Simulation summary

PBE0 predicts that B2 HfCo has a local spin moment on Hf of 0.32 Bohr magnetons and a local spin moment on Co of 1.74 Bohr magnetons. HSEsol gives C14 Laves phase HfMn2 a local spin moment on Hf of 0.44 Bohr magnetons and a local spin moment on Mn of 4.01 Bohr magnetons.